Simulation summary

formula & symmetry & system & theory & remark & result \\
\hline
amorphous In-Ga-Zn oxide (In:Ga:Zn = 5:1:6) & - & Zn atom (bonded to 5 O; 3.23 Å from the defect) at interstitial H (charge -1; as H on metal; nearest metals In at 1.9 Å, In at 1.9 Å, In at 2.8 Å, Zn at 3.0 Å and Zn at 3.2 Å) & LAK on r2SCAN geometries & such values missed their lab check; a learned potential made the glass; usually not the lowest form at this charge & ⁶⁷Zn C_Q -19.7 MHz \\
amorphous oxide of Ga and Zn in the atomic ratio 1:5 & - & Zn atom (bonded to 4 O; 3.33 Å from the defect) at an O vacancy holding two H (charge 0; as two H on metals; the missing O was bonded to 4 Zn; nearest metals Zn at 1.7 Å, Zn at 1.8 Å, Zn at 2.8 Å, Zn at 2.9 Å and Zn at 3.7 Å) & r²SCAN & such values missed their lab check; a learned potential made the glass & ⁶⁷Zn C_Q 26.6 MHz; electric field gradient asymmetry parameter 0.80 \\
La-doped wurtzite AlN with La on 8.33% of cation sites & - & (0001) epitaxial film, biaxial strain of +2%, alloy modelled by one Al$_{44}$La$_4$N$_{48}$ SQS, spatially uniform P reversal passing through hexagonal BN-like layers & r2SCAN+rVV10 & - & anion switching displacement relative to the cations (mean) 1.112 Å; effective charge per anion over the polarisation reversal path -3.02 e \\
gaseous PMe2Ph & - & name: dimethyl(phenyl)phosphine & ωB97M-V without VV10//ωB97X-D3(BJ) & not checked against measurements & isotropic static electronic polarizability 18.5 Å3 \\
bond scission in MoO$_2$(NH)Cl$_2$* to give MoO$_2$Cl$_2$* and NH* on a β-Mo$_2$N(001) slab terminated by Mo and N atoms & - & - & r2SCAN+rVV10//rev-vdW-DF2 & the same calculation in rev-vdW-DF2 missed its lab check & activation barrier relative to the adsorbed reactant 1.38 eV \\
gaseous WHCl4 & - & - & ωB97X-D3(BJ) & - & μ$_{tot}$ 1.07 D \\
methylated amorphous SiO$_2$ as a model for SiOCH, with 2.8 Si–CH$_3$ nm⁻² and 1.4 OH nm⁻² & - & reaction PH3 → PH2* + H* (with the H going to the surface's O, opening one of the surface's Si-O bonds), supercell area of 1.45 nm² & rev-vdW-DF2//r2SCAN+rVV10 & r2SCAN+rVV10 missed its lab check on barriers; a lower path may exist; one patch of a glass that a learned potential made; the slab may have a lower form & barrier height measured from the adsorbed state 2.81 eV; TS energy relative to separated reactants 2.41 eV \\
Σ15 (5-12)[11-2] symmetric tilt grain boundary in CsCl-type IrAl & - & - & RPBE & not checked against measurements & work of separation (W$_{sep}$) 2.95 J/m^2 \\
AlAs & - & B interstitial (B$_\text{i}$), atoms exchanged with reservoirs of the pure elements & r2SCAN with HSE06 band edges & a lower state may be missing; not checked against measurements & formation energy with the Fermi level at midgap 4.32 eV; favoured charge state with the Fermi energy at the middle of the band gap 1 e \\
[ZrCl$_3$(OH)$_2$(H$_2$O)]− in water & - & octahedral coordination, spin singlet & B3LYP-D4/C-PCM with no outer waters & - & highest ν$_{harm}$ 3840 cm^-1 \\
gas-phase ion-pair formation e⁻ + GeMe3I → GeMe3⁺ + I⁻ + e⁻ & - & - & r2SCAN-D4//ωB97X-D3(BJ) & not checked against measurements & thermochemical threshold E$_{th}$(0 K) 6.50 eV \\
Al$_2$O$_3$ on the As-terminated (001) face of In$_{0.5}$Ga$_{0.5}$As & - & As atom (bonded to 1 Ga at 2.49 Å, 1 As at 2.50 Å and 1 In at 2.63 Å; 0.0 Å from the defect's centre; 1.0 Å into the In0.5Ga0.5As from the interface) at an As dangling bond (backed by one As, one Ga and one In) (charge -1; 1.0 Å into the In0.5Ga0.5As from the interface) in a stack & r2SCAN ΔSCF on HSE06 geometries & atoms' shifts narrowly missed their lab check; one small model of the interface; the alloy is an ordered stand-in & change in the same atom's As 3d binding energy on introducing the defect -1.23 eV \\
gaseous RuClBr2 & - & name: dibromochlororuthenium & ωB97M-V//ωB97X-D3(BJ) & a ground state's spin is unsure & ΔE$_{relax}$ (cation, neutral geometry → cation geometry) -0.13 eV \\
elementary step SiH* → H* + Si* on Br/Mo(110) (Br precoverage 6.2 nm⁻²) & - & A = 1.12 nm² & harmonic transition-state theory on optB88-vdW//rev-vdW-DF2 & the same calculation in rev-vdW-DF2 missed its lab check on clean surfaces' barriers & log10 of the forward rate constant in s⁻¹ at 200 °C 8.7; log10 of the forward rate constant in s⁻¹ at 300 °C 9.5; log10 of the forward rate constant in s⁻¹ at 400 °C 10.1; log₁₀(k_−1/s⁻¹), reverse step, per site with θ = 1 for each reacting adsorbate, T = 300 °C 8.9 \\
GaInO$_4$Zn & P2/m, No. 10 & W-N pair (W$_\text{In}$–N$_\text{O}$), ordered rows of Ga and Zn, defect charge +2, Cs point symmetry & PBEsol at r2SCAN's lattice & - & N-W bond distance at the defect site 1.816 Å \\
polar orthorhombic (Pca21) Hf0.5Zr0.5O2 with Y on 3.12% of the cation sites and Ta on 3.12% of the cation sites & - & stress-free, one quasi-random Hf15Zr15YTaO64 cell, uniform polarization reversal with oxygen crossing the cation planes, through Pbcm & HSE06 on r2SCAN+rVV10 geometries & not checked against measurements & polarization switching barrier 179.9 meV per formula unit \\
reaction MoO$_2$(OH)(g) + e⁻ → MoO$_2$(g) + OH⁺(g) + 2e⁻ & - & - & PBE0-D3(BJ)//ωB97X-D3(BJ) & not checked against measurements & thermochemical threshold E$_{th}$(0 K) 17.72 eV \\
the gas-phase dissociative ionization e⁻ + NiCpH → NiH + Cp⁺ + 2 e⁻ & - & - & B2GP-PLYP-D3(BJ)//ωB97X-D3(BJ) & not checked against measurements; spin-contaminated & thermochemical threshold E$_{th}$(0 K) 11.32 eV \\
ion-pair production in the gas phase (e + BHI$_2$ → BHI⁺ + I⁻ + e) & - & - & ωB97M-V//ωB97X-D3(BJ) & not checked against measurements & thermochemical threshold E$_{th}$(0 K) 7.81 eV \\
Si(110)–SiO$_2$ interface & - & Si atom (bonded to 3 Si at 2.35 to 2.40 Å; 2.2 Å from the defect's centre; 4.6 Å into the Si from the interface) at a Si vacancy (charge -1; spin moment 1 μB; 4.8 Å into the Si from the interface) in a stack & PBEsol ΔSCF on HSE06 geometries & atoms' shifts narrowly missed their lab check; one small model of the interface; the mean of any spin-split line; includes a move of the unpaired electrons, which photoemission may not show; the frozen core made Si's shifts 12% too large in test molecules & change in the same atom's Si 2p binding energy on introducing the defect -0.81 eV \\
elementary step CCH$_2$CH$_2$CCCH$_2$CHC* + * → CH$_2$CCCH$_2$CHC* + CH$_2$C* on Ir(211) & - & - & harmonic transition-state theory on rev-vdW-DF2 & this method missed its lab check on barriers & log10 of the forward rate constant in s⁻¹ at 200 °C -3.5; log10 of the forward rate constant in s⁻¹ at 300 °C -0.4; log10 of the forward rate constant in s⁻¹ at 400 °C 1.8; log₁₀(k_−1/s⁻¹), reverse step, per site with θ = 1 for each reacting adsorbate, T = 300 °C -0.7 \\
the reaction Rh(CH2CHCH2)2* + O* → Rh(CH2CHCH2)* + CH2CHCH2O* on Rh(111) & - & - & optB88-vdW//rev-vdW-DF2 & this method puts whole depositions too far uphill & surface reaction energy ΔE, each adsorbate in its own cell 0.54 eV \\
SiCl$_2$F_ads → SiCl$_2$_ads + F_ads on silicon-terminated NbSi$_2$(10-12) & - & - & optB88-vdW//rev-vdW-DF2 & the same calculation in rev-vdW-DF2 missed its lab check; the saddle has no imaginary mode on a rigid slab & activation barrier relative to the adsorbed reactant 0.29 eV \\
Ga$_2$O$_3$ in the amorphous phase & - & O atom (neighbours Ga at 1.86 Å (which has 4 O), Ga at 1.89 Å (5 O), Ga at 2.09 Å (5 O)), undefected host, quenched structure no. 3, broadening width 1 eV, energies corrected to reproduce the experimental peak in ZnO & r2SCAN with a full core hole & not checked against measurements; a learned potential made the glass & maximum cross-section σ$_{max}$ of the 1st of 2 O K-edge absorption peaks 1.40 Mb; σ$_{abs}$ at O K-edge peak 2 of 2 0.93 Mb \\